Relaxed structures from a DFT study of a Si vacancy near the interface of SiO2 on relaxed Si0.5Ge0.5(001)

They can include metastable forms and reference structures, such as a clean host or a free molecule. Learned potentials proposed many of the starting structures, and made any amorphous part.

A periodic cell (Ge47H4O72Si88, charge -2), relaxed in r2SCAN:
211
Lattice="11.1006 0 0 0 11.1006 0 0.0499 0.6202 30.3851" pbc="T T T"
O 10.478 5.442 0.09
O 3.117 0.142 0.16
O 0.416 0.158 0.42
Ge 6.501 1.182 0.56
Ge 1.685 7.349 0.561
O 4.938 9.34 0.603
Si 4.739 4.806 0.737
Si 1.789 1.05 0.75
Si 6.648 6.345 0.75
Si 10.208 10.339 0.844
Si 9.669 4.274 0.9
Si 5.753 8.403 1.704
Si 8.33 0.227 1.938
Si 2.881 5.752 1.894
Ge 0.211 2.789 1.987
Ge 5.524 2.927 2.013
Ge 0.182 8.598 2.073
Si 8.266 5.565 2.292
Ge 3.773 1.48 3.034
Si 7.011 9.821 3.213
Si 1.474 4.373 3.296
Ge 4.223 7.221 3.254
Ge 9.716 7.167 3.317
Si 1.618 10.083 3.275
Ge 9.687 1.601 3.404
Si 6.926 4.174 3.533
Ge 5.434 0.15 4.468
Si 2.808 2.979 4.674
Ge 0.023 5.721 4.682
Ge 5.51 5.697 4.728
Si 8.344 8.546 4.71
Si 2.804 8.599 4.674
Ge 0.018 11.182 4.704
Si 8.358 2.935 4.868
Ge 6.909 1.454 6.048
Ge 1.412 1.581 6.062
Si 4.108 4.329 6.116
Si 9.739 4.36 6.135
Ge 1.473 7.125 6.061
Ge 6.987 7.107 6.082
Si 4.18 9.909 6.053
Si 9.691 9.891 6.12
Si 2.796 0.158 7.442
Ge 0.04 2.979 7.503
Ge 5.57 2.958 7.455
Si 2.765 5.692 7.495
Si 8.348 5.709 7.491
Ge 0.035 8.526 7.474
Ge 5.578 8.553 7.461
Si 8.301 11.216 7.489
Ge 4.147 7.124 8.845
Ge 4.141 1.563 8.866
Ge 9.688 1.553 8.854
Si 1.43 4.338 8.902
Si 6.988 4.323 8.862
Ge 9.704 7.12 8.882
Si 1.451 9.898 8.864
Si 6.97 9.884 8.897
Ge 5.56 5.7 10.236
Si 2.804 2.985 10.269
Si 8.359 2.971 10.255
Ge 11.101 5.681 10.277
Si 2.804 8.528 10.262
Si 8.326 8.53 10.263
Ge 0.03 11.256 10.262
Ge 5.568 11.263 10.278
Si 4.156 4.35 11.65
Ge 1.44 7.086 11.649
Si 9.693 9.886 11.624
Ge 1.455 1.591 11.678
Ge 7.006 1.59 11.675
Si 9.699 4.313 11.674
Ge 6.965 7.111 11.655
Si 4.168 9.889 11.653
Si 8.319 5.679 13.025
Ge 11.079 8.494 12.981
Si 2.844 11.267 13.032
Si 8.375 11.251 13.044
Ge 0.042 3.008 13.1
Ge 5.606 3.06 13.051
Si 2.78 5.656 13.069
Ge 5.545 8.518 13.071
Si 1.395 9.887 14.278
Ge 4.263 1.593 14.423
Ge 9.716 7.018 14.405
Si 7.034 9.857 14.409
Ge 9.716 1.581 14.465
Si 6.945 4.455 14.51
Ge 4.081 7.099 14.462
Si 1.461 4.327 14.558
Si 2.631 8.524 15.736
Si 8.332 3.038 15.802
Si 8.397 8.478 15.77
Ge 0.09 11.225 15.784
Ge 5.726 11.255 15.817
Si 2.829 2.877 15.902
Ge 0.065 5.758 15.961
Ge 5.523 5.853 15.964
Ge 3.759 10.261 16.869
Si 2.02 0.854 16.988
Si 10.204 9.414 16.966
Si 0.847 7.761 17.114
Si 7.153 1.571 17.168
Si 4.23 4.271 17.245
Ge 9.829 4.172 17.317
Si 6.966 7.336 17.269
H 10.817 3.107 17.816
O 8.378 0.941 18.107
O 7.654 6.226 18.238
O 6.399 8.479 18.328
H 3.947 9.878 18.333
Si 5.506 2.649 18.408
O 3.298 5.074 18.393
O 9.809 9.847 18.519
O 1.846 0.749 18.659
O 4.347 1.558 18.83
O 1.07 7.655 18.772
Si 8.818 5.469 19.058
Si 8.932 11.01 19.219
Si 2.915 1.549 19.577
Si 2.383 4.583 19.638
O 0.896 5.186 19.558
O 9.851 6.603 19.617
O 2.251 3.002 19.666
O 6.149 3.147 19.817
Si 0.348 6.683 19.847
Si 6.576 9.1 19.813
O 7.614 10.334 19.885
O 9.876 0.674 20.317
O 8.119 4.781 20.361
O 5.133 9.625 20.368
Si 6.676 4.244 20.861
O 5.572 5.426 20.922
O 7.092 7.965 20.869
O 3.201 1.022 21.066
O 2.991 5.007 21.067
O 3.877 7.436 21.11
O 0.675 7.113 21.367
Si 4.195 5.924 21.59
Si 4.338 8.908 21.594
Si 10.447 11.408 21.798
O 9.98 9.881 22.012
O 3.053 9.743 22.075
O 0.949 11.439 22.062
O 6.824 3.51 22.278
Si 2.549 11.278 22.268
Si 6.875 7.946 22.479
O 5.445 8.678 22.779
O 9.766 1.273 22.887
O 6.925 6.441 23.045
Si 0.557 6.89 22.962
O 4.225 5.818 23.203
O 8.033 8.717 23.251
O 11.053 5.449 23.363
Si 9.572 9.119 23.368
O 10.626 7.944 23.593
O 3.098 0.668 23.706
O 1.992 7.077 23.666
Si 6.516 3.088 23.802
O 5.095 2.348 23.927
O 7.595 1.973 24.24
Si 9.207 1.977 24.228
O 9.68 3.494 24.17
Si 3.235 6.34 24.385
Si 10.111 4.968 24.593
Si 7.203 5.942 24.572
O 9.605 10.059 24.639
O 6.6 4.439 24.705
Si 4.046 1.452 24.773
O 8.802 5.903 24.771
O 2.765 5.067 25.241
O 3.977 7.413 25.326
O 9.712 1.297 25.604
O 3.107 2.488 25.568
O 6.553 7.02 25.592
Si 10.146 10.867 25.894
O 4.792 11.59 25.854
O 10.914 4.951 25.979
O 0.658 10.784 25.962
Si 3.179 3.921 26.303
Si 5.224 7.608 26.348
O 5.293 9.173 26.767
O 4.633 4.219 26.93
O 2.93 10.336 27.128
Si 4.527 10.574 27.124
O 9.518 10.216 27.23
Si 1.475 10.954 27.361
O 2.176 3.894 27.532
Si 10.679 5.023 27.582
O 5.023 6.713 27.673
O 1.391 1.404 27.76
O 9.159 5.511 27.859
Si 5.207 5.156 28.125
O 6.752 4.702 28.238
O 0.602 6.141 28.165
O 10.918 3.557 28.266
Si 1.295 2.875 28.42
O 0.726 10.06 28.469
Si 10.244 9.707 28.598
O 4.917 11.146 28.592
O 10.182 8.126 28.862
Si 8.02 5.352 29.003
O 4.455 4.988 29.537
Si 0.185 7.059 29.458
H 7.117 2.315 29.619
O 7.475 6.758 29.643
O 9.56 10.512 29.8
O 1.845 2.828 29.915
O 8.615 4.362 30.152
Si 4.714 11.398 30.246
H 2.739 8.947 30.348

A periodic cell (Ge47H4O72Si88, charge -2), relaxed in r2SCAN:
211
Lattice="11.1006 0 0 0 11.1006 0 0.0499 0.6202 30.3851" pbc="T T T"
O 10.464 5.416 0.033
H 2.644 8.347 0.032
O 3.127 11.096 0.336
Ge 6.521 1.095 0.571
Ge 1.702 7.269 0.554
O 5.002 9.232 0.594
O 0.465 11.066 0.599
Si 4.771 4.747 0.726
Si 6.695 6.269 0.746
Si 9.726 4.159 0.784
Si 10.161 10.238 0.855
Si 1.897 0.388 1.458
Ge 0.501 2.676 1.587
Si 5.816 8.321 1.714
Si 2.927 5.701 1.882
Si 8.35 0.186 1.977
Ge 5.544 2.857 1.985
Ge 0.058 8.4 2.01
Si 8.313 5.41 2.239
Ge 3.886 1.427 3.111
Si 1.512 4.262 3.178
Ge 4.275 7.158 3.232
Si 7.049 9.755 3.219
Ge 9.784 1.669 3.268
Ge 9.691 7.007 3.347
Si 1.454 9.886 3.264
Si 6.941 4.089 3.528
Ge 5.512 11.188 4.505
Si 2.825 2.933 4.649
Ge 0.067 5.582 4.631
Si 2.871 8.55 4.625
Ge 5.543 5.637 4.714
Si 8.364 8.463 4.705
Ge 11.078 11.194 4.652
Si 8.398 2.849 4.829
Ge 1.432 1.523 6.029
Ge 1.485 7.067 5.99
Si 4.204 9.869 6.045
Ge 6.963 1.408 6.055
Si 4.126 4.281 6.093
Si 9.754 4.283 6.114
Ge 7.002 7.045 6.083
Si 9.72 9.834 6.085
Ge 5.587 2.909 7.436
Ge 0.059 8.468 7.436
Si 2.809 11.211 7.427
Ge 0.058 2.916 7.482
Si 8.375 5.649 7.476
Si 2.789 5.662 7.456
Ge 5.587 8.496 7.452
Si 8.342 11.16 7.477
Ge 4.154 1.523 8.847
Ge 9.715 1.499 8.848
Si 7.003 4.275 8.846
Ge 4.157 7.077 8.838
Si 1.465 9.845 8.843
Si 1.444 4.302 8.864
Ge 9.723 7.075 8.859
Si 6.989 9.838 8.874
Si 8.374 2.925 10.238
Si 2.816 2.954 10.243
Ge 5.577 5.656 10.224
Si 2.814 8.485 10.249
Si 8.343 8.489 10.243
Ge 0.019 5.641 10.254
Ge 0.05 11.204 10.254
Ge 5.588 11.224 10.256
Si 4.164 4.315 11.635
Si 9.71 4.279 11.649
Ge 1.445 7.05 11.641
Ge 6.976 7.081 11.638
Si 9.701 9.847 11.616
Si 4.181 9.854 11.632
Ge 1.467 1.56 11.658
Ge 7.018 1.553 11.664
Ge 5.616 3.029 13.037
Si 8.335 5.654 13.001
Ge 11.083 8.461 12.982
Si 2.859 11.237 13.009
Si 8.385 11.216 13.038
Ge 0.045 2.975 13.078
Si 2.789 5.625 13.058
Ge 5.556 8.491 13.059
Si 1.404 9.869 14.264
Ge 4.27 1.561 14.406
Ge 9.708 6.992 14.41
Ge 4.087 7.077 14.449
Si 7.036 9.834 14.41
Ge 9.723 1.556 14.456
Si 1.453 4.3 14.539
Si 6.958 4.443 14.482
Si 2.638 8.508 15.724
Si 8.335 3.03 15.776
Si 8.387 8.457 15.784
Ge 0.103 11.207 15.779
Ge 5.733 11.241 15.82
Si 2.822 2.845 15.867
Ge 5.545 5.843 15.944
Ge 0.065 5.734 15.958
Ge 3.765 10.239 16.871
Si 2.031 0.839 16.997
Si 10.2 9.404 16.961
Si 0.846 7.75 17.098
Si 7.164 1.579 17.158
Si 4.231 4.246 17.174
Ge 9.825 4.145 17.313
Si 6.958 7.331 17.312
H 10.809 3.072 17.801
O 8.429 0.978 18.063
O 7.646 6.189 18.241
O 3.316 5.102 18.293
H 3.955 9.843 18.331
Si 5.494 2.65 18.384
O 6.413 8.446 18.413
O 9.798 9.851 18.509
O 1.869 0.764 18.67
O 1.069 7.65 18.756
O 4.39 1.523 18.859
Si 8.812 5.438 19.065
Si 8.94 11.04 19.192
O 0.91 5.159 19.453
Si 2.944 1.564 19.585
O 2.334 3.04 19.61
Si 2.421 4.62 19.554
O 9.857 6.572 19.597
O 6.067 3.286 19.762
Si 0.357 6.641 19.805
O 7.581 10.427 19.829
Si 6.579 9.165 19.859
O 9.874 0.681 20.308
O 8.102 4.786 20.385
O 5.128 9.688 20.394
Si 6.605 4.348 20.832
O 5.585 5.603 20.887
O 3.019 5.107 20.962
O 7.16 8.152 21
O 3.162 1.093 21.103
O 3.867 7.548 21.206
O 0.714 6.997 21.333
Si 4.186 6.014 21.578
Si 4.335 9.023 21.653
Si 10.4 11.416 21.806
O 10.009 9.862 22.002
O 3.02 9.831 22.103
O 0.893 11.532 22.1
O 6.599 3.616 22.253
Si 2.493 11.357 22.306
Si 6.901 8.164 22.607
O 5.448 8.875 22.848
O 9.603 1.226 22.871
Si 0.477 6.736 22.909
O 6.905 6.637 23.113
O 4.16 5.8 23.18
O 10.953 5.287 23.269
O 10.44 7.736 23.421
O 8.043 8.95 23.432
Si 9.651 9.115 23.386
O 1.864 6.949 23.706
O 3.018 0.721 23.757
Si 6.325 3.201 23.783
O 4.905 2.485 24.012
O 7.401 2.059 24.12
Si 8.996 1.923 24.199
O 9.631 3.379 24.309
Si 3.166 6.266 24.387
Si 10.044 4.897 24.563
Si 7.145 6.017 24.599
O 10.176 9.941 24.638
O 6.463 4.547 24.68
O 8.736 5.834 24.754
Si 3.947 1.485 24.857
O 2.761 4.98 25.255
O 3.912 7.366 25.3
O 9.263 1.079 25.537
O 2.978 2.416 25.746
O 6.512 7.081 25.652
O 10.915 5.027 25.901
Si 10.148 10.898 25.924
O 4.775 11.608 25.869
O 0.548 11.391 26.227
Si 3.122 3.89 26.398
Si 5.123 7.604 26.36
O 5.104 9.167 26.795
O 4.621 4.148 26.938
O 9.529 10.095 27.181
O 2.824 10.559 27.154
Si 4.433 10.619 27.151
Si 10.657 5.084 27.499
Si 1.437 11.25 27.584
O 2.189 3.997 27.672
O 4.927 6.673 27.662
O 9.142 5.595 27.779
Si 5.196 5.122 28.099
O 0.586 6.194 28.09
O 10.861 3.618 28.168
O 6.758 4.728 28.154
O 1.525 1.57 28.307
O 0.699 10.146 28.5
Si 10.242 9.716 28.594
O 4.861 11.126 28.64
Si 1.25 3.133 28.691
Si 8.025 5.366 28.929
O 10.21 8.15 28.917
Si 0.199 7.039 29.431
O 4.504 4.925 29.536
H 7.12 2.234 29.625
O 7.476 6.749 29.617
O 9.527 10.547 29.768
O 8.618 4.338 30.043
O 1.515 3.495 30.202
Si 4.72 11.31 30.302

A periodic cell (Ge47H4O72Si88, charge -1, net moment 1 μB), relaxed in r2SCAN:
211
Lattice="11.1006 0 0 0 11.1006 0 0.0499 0.6202 30.3851" pbc="T T T"
O 10.54 5.288 0.102
O 3.374 0.063 0.436
O 10.966 0.558 0.466
Ge 6.613 1.145 0.533
Ge 1.733 7.283 0.509
O 5.137 9.262 0.55
Si 4.76 4.805 0.714
Si 6.655 6.346 0.698
Si 9.511 4.233 0.811
Si 9.973 10.417 0.76
Ge 0.711 1.975 1.466
Si 5.833 8.33 1.718
Ge 0.135 8.622 1.847
Si 2.644 0.465 1.891
Ge 5.68 2.95 1.918
Si 2.912 5.707 1.887
Si 8.238 0.154 2.029
Si 8.28 5.633 2.234
Si 1.497 4.15 3.026
Ge 9.781 1.637 3.155
Ge 4.288 7.157 3.222
Ge 4.209 1.588 3.303
Ge 9.821 7.148 3.264
Si 7.03 9.715 3.275
Si 1.56 9.906 3.264
Si 7.018 4.191 3.506
Ge 0.131 5.58 4.517
Ge 0.053 0.137 4.616
Si 2.838 3.004 4.647
Si 2.909 8.53 4.643
Ge 5.607 11.153 4.617
Ge 5.578 5.671 4.715
Si 8.441 8.478 4.705
Si 8.498 2.917 4.754
Ge 7.073 1.457 6.031
Ge 1.485 1.552 6.021
Ge 1.513 7.046 5.964
Si 4.176 4.313 6.095
Si 9.822 4.34 6.068
Ge 7.058 7.067 6.074
Si 4.211 9.867 6.08
Si 9.786 9.865 6.064
Ge 5.648 2.928 7.415
Ge 0.105 8.472 7.413
Si 2.834 11.231 7.439
Ge 0.103 2.957 7.455
Si 2.824 5.678 7.455
Si 8.419 5.662 7.458
Ge 5.637 8.509 7.454
Si 8.415 11.19 7.466
Ge 4.207 1.537 8.833
Ge 9.768 1.533 8.838
Si 7.049 4.292 8.838
Ge 4.197 7.092 8.832
Ge 9.76 7.09 8.843
Si 1.493 9.853 8.839
Si 1.483 4.319 8.86
Si 7.037 9.865 8.857
Si 8.41 2.938 10.233
Si 2.855 2.963 10.23
Ge 0.05 5.654 10.246
Ge 5.609 5.665 10.217
Si 2.847 8.493 10.244
Si 8.376 8.501 10.229
Ge 0.079 11.217 10.247
Ge 5.627 11.234 10.249
Ge 1.499 1.568 11.647
Si 4.192 4.324 11.629
Si 9.74 4.292 11.645
Ge 1.471 7.06 11.635
Ge 7.004 7.095 11.629
Si 4.212 9.862 11.624
Si 9.727 9.857 11.608
Ge 7.05 1.564 11.658
Ge 5.638 3.032 13.029
Si 8.356 5.662 12.996
Ge 11.101 8.464 12.975
Si 2.88 11.238 13.002
Si 8.405 11.219 13.033
Ge 0.068 2.98 13.074
Si 2.807 5.628 13.053
Ge 5.577 8.494 13.056
Si 1.42 9.868 14.259
Ge 4.286 1.565 14.394
Ge 9.722 6.998 14.41
Ge 4.1 7.078 14.446
Si 7.053 9.836 14.408
Ge 9.738 1.559 14.451
Si 1.469 4.306 14.539
Si 6.976 4.445 14.475
Si 2.644 8.502 15.725
Si 8.343 3.026 15.774
Si 8.391 8.452 15.791
Ge 0.108 11.2 15.771
Ge 5.739 11.242 15.809
Si 2.836 2.841 15.857
Ge 5.551 5.831 15.935
Ge 0.068 5.731 15.964
Ge 3.775 10.238 16.859
Si 2.036 0.833 16.98
Si 10.2 9.406 16.968
Si 0.846 7.748 17.108
Si 7.154 1.581 17.157
Si 4.236 4.24 17.177
Ge 9.825 4.134 17.32
Si 6.952 7.31 17.312
H 10.812 3.058 17.792
O 8.404 0.963 18.065
O 7.631 6.157 18.234
O 3.31 5.108 18.276
H 3.97 9.85 18.319
Si 5.483 2.639 18.4
O 6.387 8.406 18.417
O 9.787 9.854 18.511
O 1.861 0.747 18.648
O 1.05 7.641 18.767
O 4.382 1.502 18.861
Si 8.787 5.413 19.077
Si 8.901 11.021 19.197
O 0.892 5.141 19.412
Si 2.406 4.61 19.526
Si 2.927 1.55 19.571
O 2.328 3.03 19.562
O 9.835 6.551 19.596
O 6.048 3.259 19.788
Si 0.335 6.613 19.799
O 7.541 10.392 19.814
Si 6.538 9.13 19.864
O 9.806 0.668 20.331
O 8.07 4.774 20.4
O 5.078 9.642 20.387
Si 6.585 4.311 20.869
O 2.982 5.086 20.945
O 5.548 5.55 20.959
O 7.114 8.13 21.02
O 3.11 1.088 21.095
O 0.691 6.927 21.336
O 3.836 7.512 21.269
Si 4.135 5.969 21.617
Si 4.29 9.005 21.666
Si 10.339 11.392 21.823
O 9.969 9.83 22.004
O 2.974 9.824 22.095
O 0.834 11.519 22.091
O 6.613 3.558 22.284
Si 2.433 11.346 22.291
Si 6.847 8.16 22.626
O 9.537 1.178 22.908
Si 0.401 6.664 22.902
O 5.407 8.895 22.861
O 6.826 6.637 23.149
O 4.047 5.717 23.214
O 10.881 5.21 23.263
O 10.328 7.648 23.364
O 7.994 8.944 23.448
Si 9.604 9.062 23.373
O 2.93 0.724 23.749
O 1.76 6.898 23.74
Si 6.283 3.163 23.813
O 4.86 2.442 24.019
O 7.369 2.048 24.215
Si 8.96 1.854 24.262
O 9.643 3.288 24.419
Si 3.074 6.237 24.417
Si 9.989 4.837 24.574
Si 7.07 5.981 24.616
O 10.184 9.837 24.637
O 6.361 4.525 24.692
O 8.658 5.744 24.75
Si 3.856 1.48 24.85
O 3.853 7.376 25.258
O 2.673 5.005 25.368
O 9.229 0.951 25.565
O 2.888 2.419 25.741
O 6.449 7.038 25.691
O 10.87 5.054 25.9
Si 10.12 10.767 25.938
O 4.643 11.579 25.872
Si 5.044 7.591 26.342
O 0.517 11.249 26.282
Si 3.028 3.861 26.458
O 5.053 9.149 26.793
O 4.535 4.094 26.988
O 9.506 9.93 27.18
Si 4.384 10.595 27.161
O 2.784 10.491 27.322
Si 10.601 5.091 27.49
O 4.771 6.665 27.639
Si 1.363 11.159 27.664
O 2.123 3.912 27.771
O 9.105 5.658 27.765
O 10.754 3.605 28.141
O 6.691 4.829 28.072
Si 5.11 5.134 28.08
O 0.554 6.157 28.119
O 1.417 1.506 28.34
Si 10.147 9.627 28.643
O 0.598 10.11 28.628
O 4.922 11.149 28.604
Si 1.098 3.05 28.702
Si 7.933 5.483 28.859
O 10.156 8.073 29.041
O 4.485 4.928 29.55
Si 0.187 6.971 29.483
H 7.347 2.247 29.643
O 7.399 6.868 29.553
O 9.343 10.479 29.745
O 8.451 4.476 30.024
Si 4.904 11.334 30.248
O 1.262 3.389 30.258
H 2.778 8.872 30.263

A periodic cell (Ge47H4O72Si88, charge -1, net moment 1 μB), relaxed in r2SCAN:
211
Lattice="11.1006 0 0 0 11.1006 0 0.0499 0.6202 30.3851" pbc="T T T"
O 3.047 0.261 0.214
O 10.453 5.48 0.152
O 0.33 0.119 0.392
Si 1.624 1.112 0.569
Ge 6.454 1.156 0.556
Ge 1.681 7.338 0.555
Si 4.704 4.775 0.745
O 4.825 9.379 0.674
Si 6.613 6.337 0.755
Si 10.134 10.294 0.842
Si 9.642 4.271 0.886
Si 5.694 8.408 1.714
Si 8.285 0.2 1.94
Si 2.865 5.741 1.907
Ge 0.22 2.781 1.965
Ge 5.446 2.861 2.02
Ge 0.188 8.598 2.068
Si 8.24 5.544 2.297
Ge 3.812 1.347 3.232
Si 7.002 9.785 3.233
Si 1.497 4.331 3.303
Ge 9.735 7.129 3.341
Ge 4.224 7.187 3.273
Ge 9.69 1.574 3.376
Si 1.603 10.034 3.41
Si 6.891 4.131 3.535
Ge 5.506 0.098 4.581
Si 2.805 2.947 4.725
Ge 0.04 5.673 4.695
Ge 5.513 5.669 4.748
Si 8.352 8.511 4.718
Si 2.858 8.557 4.734
Ge 11.106 0.106 4.75
Si 8.367 2.914 4.854
Ge 6.957 1.445 6.093
Ge 1.409 1.574 6.118
Si 4.118 4.307 6.143
Si 9.738 4.332 6.146
Ge 1.471 7.097 6.08
Ge 6.993 7.08 6.098
Si 4.207 9.879 6.121
Si 9.696 9.855 6.136
Ge 5.583 2.938 7.479
Ge 0.028 2.967 7.538
Si 2.776 5.675 7.515
Si 8.353 5.684 7.504
Ge 0.041 8.501 7.494
Ge 5.596 8.514 7.505
Si 2.801 11.238 7.477
Si 8.331 11.193 7.519
Ge 4.152 1.545 8.886
Ge 9.698 1.53 8.89
Si 1.429 4.328 8.918
Si 6.997 4.304 8.883
Ge 4.156 7.094 8.875
Ge 9.707 7.095 8.897
Si 1.455 9.874 8.887
Si 6.987 9.863 8.917
Si 2.808 2.971 10.278
Si 8.362 2.951 10.276
Ge 5.567 5.673 10.26
Ge 11.104 5.666 10.296
Si 2.809 8.504 10.278
Si 8.336 8.508 10.281
Ge 0.04 11.233 10.288
Ge 5.58 11.244 10.292
Si 9.697 9.867 11.643
Ge 1.461 1.578 11.69
Ge 7.008 1.573 11.693
Si 4.157 4.33 11.666
Si 9.702 4.295 11.688
Ge 1.443 7.069 11.664
Ge 6.97 7.093 11.669
Si 4.175 9.87 11.661
Si 8.32 5.662 13.036
Ge 11.083 8.477 12.994
Si 2.851 11.253 13.035
Ge 0.044 2.992 13.112
Ge 5.606 3.04 13.064
Si 2.779 5.638 13.079
Ge 5.549 8.5 13.08
Si 8.377 11.236 13.057
Si 1.397 9.879 14.278
Ge 4.263 1.575 14.432
Ge 9.718 7 14.412
Si 7.034 9.841 14.416
Ge 9.714 1.571 14.476
Si 6.942 4.439 14.518
Ge 4.079 7.085 14.463
Si 1.461 4.312 14.569
Si 2.631 8.515 15.732
Si 8.328 3.027 15.811
Si 8.399 8.463 15.769
Ge 0.091 11.214 15.783
Ge 5.721 11.235 15.821
Si 2.83 2.86 15.907
Ge 0.063 5.741 15.969
Ge 5.514 5.837 15.962
Ge 3.753 10.248 16.872
Si 2.016 0.841 16.992
Si 10.2 9.408 16.967
Si 0.844 7.755 17.102
Si 7.138 1.559 17.166
Ge 9.819 4.166 17.331
Si 4.218 4.266 17.254
Si 6.956 7.324 17.252
H 10.804 3.1 17.832
O 8.36 0.927 18.104
O 7.629 6.216 18.231
O 6.38 8.484 18.284
H 3.936 9.866 18.333
Si 5.499 2.643 18.415
O 3.26 5.067 18.378
O 9.814 9.851 18.516
O 1.839 0.734 18.659
O 4.328 1.571 18.844
O 1.069 7.66 18.755
Si 8.801 5.48 19.059
Si 8.921 11.002 19.22
Si 2.891 1.555 19.581
O 2.203 3 19.645
Si 2.341 4.581 19.625
O 0.86 5.199 19.556
O 9.83 6.631 19.59
O 6.192 3.119 19.806
Si 0.327 6.705 19.831
Si 6.55 9.091 19.776
O 7.608 10.306 19.874
O 9.85 0.679 20.32
O 5.111 9.632 20.322
O 8.111 4.803 20.371
O 7.031 7.928 20.816
Si 6.673 4.234 20.854
O 5.536 5.386 20.886
O 3.863 7.427 21.03
O 3.174 1.042 21.074
O 2.956 5 21.052
O 0.645 7.167 21.343
Si 4.168 5.922 21.543
Si 4.303 8.901 21.53
Si 10.424 11.419 21.803
O 3.01 9.726 22.006
O 9.939 9.9 22.023
O 0.926 11.434 22.061
O 6.827 3.507 22.275
Si 2.524 11.258 22.25
Si 6.815 7.917 22.425
O 5.398 8.672 22.728
O 9.761 1.292 22.899
Si 0.515 6.922 22.933
O 6.84 6.419 23.009
O 4.197 5.864 23.156
O 7.992 8.663 23.18
O 10.982 5.479 23.279
Si 9.507 9.111 23.351
O 1.946 7.084 23.649
O 10.598 7.972 23.6
O 3.095 0.598 23.699
Si 6.501 3.073 23.791
O 5.122 2.255 23.887
O 7.626 2.031 24.277
Si 9.234 1.985 24.258
O 9.787 3.475 24.262
Si 3.209 6.364 24.342
Si 10.084 5.012 24.544
Si 7.12 5.926 24.533
O 9.432 10.028 24.642
Si 4.046 1.405 24.744
O 6.491 4.434 24.689
O 8.718 5.859 24.698
O 2.786 5.066 25.182
O 3.933 7.434 25.305
O 3.115 2.481 25.491
O 9.713 1.253 25.618
O 6.501 7.01 25.572
O 10.894 5.178 25.92
O 0.568 10.613 25.904
Si 10.059 10.798 25.877
O 4.757 11.57 25.876
Si 3.162 3.907 26.231
Si 5.176 7.598 26.335
O 5.247 9.153 26.801
O 4.575 4.174 26.957
O 2.865 10.297 27.085
Si 4.46 10.548 27.128
O 9.447 10.182 27.24
Si 1.397 10.89 27.274
O 2.072 3.874 27.386
Si 10.618 5.075 27.506
O 1.28 1.367 27.571
O 4.968 6.685 27.651
O 9.108 5.572 27.833
O 10.782 3.535 28.037
Si 5.159 5.137 28.119
Si 1.149 2.845 28.196
O 6.711 4.699 28.242
O 0.58 6.072 28.223
O 0.67 10.08 28.464
Si 10.199 9.676 28.589
O 4.784 11.123 28.622
O 10.181 8.092 28.843
Si 7.983 5.366 28.98
O 4.421 4.977 29.546
Si 0.169 7.037 29.471
H 7.073 2.322 29.632
O 1.647 2.807 29.714
O 7.433 6.757 29.65
O 9.494 10.428 29.817
O 8.614 4.372 30.113
H 2.746 8.921 30.338
Si 4.626 11.418 30.266
